Simulation summary

Sn3Ge3S2Se2Te2 [Cm]
functional: PBEsol
average distance from Ge to its 3 nearest neighbors: 2.703 angstrom
average distance from Sn to its 3 nearest neighbors: 2.859 angstrom